Calculated properties

Q: What does r2SCAN with semicore states give for an O atom (bonded to 1 In, 1 Ga and 1 Zn at 1.86 to 2.16 Å) in amorphous-phase InGaZnO₄ (sample 7, generated by quenching, no defect introduced) (remark: such values missed their lab check; a learned potential made the glass; the sign means little, as η is near 1)?
A: The C_Q(¹⁷O) is -4.29 MHz.